{"formula": "amorphous phase of In-Ga-Zn-O with 1:1:4 cation stoichiometry", "case": "O atom (bonded to 2 In and 2 Zn; 2.77 Å from the defect) at an O vacancy (charge 0; the missing O was bonded to 1 In, 1 Ga and 1 Zn; nearest metals Ga at 1.4 Å, In at 1.8 Å, Zn at 2.5 Å, In at 3.5 Å and In at 3.5 Å)", "xc": "LAK on r2SCAN geometries", "remark": "such values missed their lab check; a learned potential made the glass", "oxygen-17 quadrupolar coupling C_Q [MHz]": 2.99}
{"formula": "fluorine interstitial (F_i) in a-In-Ga-Zn-O with In:Ga:Zn = 10:1:1", "case": "defect charge -1, fluoride anion with In–F bonds of 2.19 Å, 2.28 Å and 2.32 Å", "xc": "DFT-r2SCAN", "remark": "a learned potential made the glass", "highest harmonic frequency from a partial Hessian of the defect atoms only [cm⁻¹]": 360, "atoms-in-molecules (AIM) charge on that fluorine atom [e]": -0.81}
{"formula": "reaction NH₃* + F* → NH₂* + HF* on the Ru(0001) surface", "xc": "r2SCAN+rVV10//rev-vdW-DF2", "remark": "the same calculation in rev-vdW-DF2 missed its lab check; a lower minimum lies just before the saddle", "E_TS − E_IS, with the reactants adsorbed separately as the initial state [eV]": 0.87}
{"formula": "the gas-phase dissociation InCl2(SMe)⁻ → InCl2⁻ + SMe", "xc": "ωB97M-V//ωB97X-D3(BJ)", "remark": "not checked against measurements", "energy of dissociation at 0 K [eV]": 1.47}
{"formula": "α-N₄Si₃", "case": "zinc atom occupying a silicon lattice site (Zn_Si), Wyckoff position 6c, coordinated by 4 N at an average distance of 1.73 Å", "xc": "r2SCAN with HSE06 band edges + a polaron self-interaction correction", "remark": "a charge may not be stable; the host's gap may be too narrow", "(−2/−1) CTL above the VBM [eV]": 1.96, "(−2/−1) CTL below the CBM [eV]": 4.17}
{"formula": "gaseous Bi(NMe2)⁻", "case": "doublet, anion of: (dimethylamido)bismuth", "xc": "ωB97X-D3(BJ)", "distance between the bismuth and nitrogen atoms [Å]": 2.185}
{"formula": "electron-impact ion-pair formation from gas-phase NbO₂Cl giving NbOCl⁺ and O⁻", "xc": "ωB97M-V//ωB97X-D3(BJ)", "remark": "not checked against measurements", "minimum energy thermochemically required for the reaction at 0 K [eV]": 13.02}
{"formula": "gas-phase dissociation ReO2(OMe)⁺ → ReO2⁺ + OCH3", "xc": "ωB97M-V//ωB97X-D3(BJ)", "remark": "not checked against measurements; a ground state's spin is unsure", "energy of dissociation at 0 K [eV]": 5.00}
{"formula": "MgO", "case": "magnesium vacancy defect (Vac_Mg), charge +1, spin 3/2, about C2v symmetry, nucleus: Mg with 6 O at 2.06 to 2.13 Å, 2.12 Å from the atom with the most spin, mean of 2 alike", "xc": "DFT-HSE06", "remark": "HSE06, which gave the structure, may spread the hole too far", "e²qQ/h for ²⁵Mg [MHz]": -2.76, "EFG asymmetry parameter η": 0.33, "integrated spin magnetization in the atom's Voronoi volume [electrons]": -0.009, "s contribution to the site's PAW-sphere spin magnetisation [electrons]": -0.002, "PAW-sphere p spin population of the atom [electrons]": -0.002, "integrated d spin density inside the atomic PAW sphere [electrons]": -0.001}
{"formula": "polar orthorhombic (Pca21) HfO2 with Cr on 12.5% of the cation sites and compensating vacancies on 3.12% of the O sites", "case": "stress-free, one quasi-random Hf28Cr4O62 cell", "xc": "DFT-HSE06", "remark": "not checked against measurements", "arithmetic mean of the Voigt and Reuss bulk moduli [GPa]": 207, "VRH shear modulus [GPa]": 98}
{"formula": "reaction Mo(CH2CHCH2)Cp(CO)2* + O* → Mo(CH2CHCH2)(CO)2* + cyclo[CH(O)CHCHCHCH]* on Mo(110)", "xc": "rev-vdW-DF2", "remark": "this method missed its lab check; the saddle is only one stage's, and another may be higher; DFT didn't follow the whole path", "E_TS − E_IS, with the reactants adsorbed separately as the initial state [eV]": 3.47}
{"formula": "precursor complex in the gas-phase ligand metathesis of InCl₃ with SiH₂Cl₂ giving InHCl₂ and SiHCl₃", "case": "singlet spin state", "xc": "PBE0-D3(BJ)//ωB97X-D3(BJ)", "remark": "not checked against measurements", "relative enthalpy at 298 K (vs. separated reactants) [kJ/mol]": -33.7}
{"formula": "OH-covered wurtzite ZnO(0001) with 5.6 bridging OH groups per nm²", "case": "reaction O-H* + O-ZnEt* → (O)2Zn* + C2H6 (later ligand exchange; following O-H* + ZnEt2 → O-ZnEt* + C2H6; the grafted Zn is bonded to one O and one OH of the surface), surface supercell of 1.08 nm²", "xc": "RPBE//r2SCAN+rVV10", "remark": "not checked against measurements; may be largely strain; the polar slab has an unscreened field", "E_rxn to fully separated products [eV]": 0.39, "ΔE_rxn (adsorbed products, before desorption) [eV]": 0.58, "energy of desorption of the gaseous product [eV]": -0.18}
{"formula": "Pt(111) (clean surface)", "case": "tricarbonyl(cycloheptatriene)molybdenum adsorbed, supercell area of 1.07 nm²", "xc": "transition-state theory on optB88-vdW//r2SCAN+rVV10", "remark": "not checked against measurements; a lower, reacted state exists; crowded by its periodic images; its electronic state is in doubt; the adsorbed molecule has a nearly broken bond", "Arrhenius E_des for intact molecular desorption at 250 °C [eV]": 3.46, "base-10 logarithm of the rate constant for desorption of the intact molecule in s⁻¹ at 150 °C": -19.7, "base-10 logarithm of the rate constant for desorption of the intact molecule in s⁻¹ at 250 °C": -11.8, "base-10 logarithm of the rate constant for desorption of the intact molecule in s⁻¹ at 350 °C": -6.4, "base-10 logarithm of the rate constant for desorption of the intact molecule in s⁻¹ at 450 °C": -2.6}
{"formula": "a-In-Zn-O (cation ratio In:Zn = 1:3)", "case": "O atom (bonded to 1 In and 3 Zn; 3.72 Å from the defect) at interstitial H (charge +1; as a hydroxyl; nearest metals Zn at 2.4 Å, Zn at 2.4 Å, Zn at 2.4 Å, In at 2.5 Å and In at 2.7 Å)", "xc": "DFT-r2SCAN", "remark": "not checked against measurements; a learned potential made the glass; without the cell's charged background, about 0.2 eV higher per unit of positive charge; with the core hole its sign may differ", "initial-state contribution to the O 1s binding energy shift from the average over O atoms in the defect-free film [eV]": -0.04, "initial-state oxygen 1s core-electron binding energy minus that of the same atom without the defect [eV]": 0.10}
{"formula": "gaseous SiHBr2", "case": "name: dibromosilyl radical", "xc": "CCSD(T)//ωB97X-D3(BJ)", "remark": "not checked against measurements", "ionisation energy (vertical) [eV]": 8.62, "vertical EA [eV]": 1.69, "adiabatic electron affinity [eV]": 2.58, "E(neutral) − E(anion) at the anion's equilibrium geometry [eV]": 3.28}